Computed values

[r2SCAN+U] AcCrGeO6 in P-31c, #163: basal-plane hole effective mass = 4.0 m_e, mh* along c = 9.7 m_e
[HSE06] Ca2La2MgO12Ti3 in P1, #1: calculated band gap = 3.81 eV